First-principles data

compound; symmetry; theory; result
tetragonal Mg₂ZrIn₄Sn; No. 139; DFT (r2SCAN); "450 nm reflectance 70 %; 550 nm reflectance 72 %; 633 nm reflectance 71 %; 650 nm reflectance 70 %"
triclinic Rb₂InTiI₆; No. 2; r2SCAN+U+rVV10; "occupied Ti 3d band center relative to the valence band maximum -2.00 eV; I 5p PDOS per atom integrated over occupied states 5.5; occupied I 5p band center relative to the valence band maximum -2.17 eV"
monoclinic K₂PbPuSe₄; No. 10; r2SCAN+rVV10; "hole effective mass m_h* at 7° from [100] 0.52 m0; effective mass of holes in the b direction 1.7 m0; m_h at 7° to the (001) plane normal 4.1 m0"
tetragonal ordered AuIn₁.₅Al₀.₅; No. 115; DFT (r2SCAN); "L* (CIELAB colour) 82; redness (a*) -4; colour coordinate b* -12; CIELAB chroma C* 13"
tetragonal Y₂MgSn₂; No. 127; DFT (r2SCAN); density of states at the Fermi level 0.30 per eV per atom
SrIr2Ga9; P6/mmm; DFT (r2SCAN); "L* (CIELAB colour) 81; redness (a*) 1; colour coordinate b* 1; CIELAB chroma C* 1"
orthorhombic Mg₃ZnSn₃; No. 65; DFT (r2SCAN); "ħω_p (intraband, unscreened) 6.85 eV; minimum principal-axis bare plasma energy ħω_p,min 6.63 eV; lowest plasmon energy 12.80 eV; −Re(ε)/Im(ε) at a wavelength of 633 nm 1.6; percentage of solar radiation absorbed by an opaque slab 20 %; daylight transmittance of a 10 nm film 25 %"
monoclinic La₆PtP₂Se₃; No. 12; r2SCAN+rVV10; formation energy -1.97 eV atom⁻¹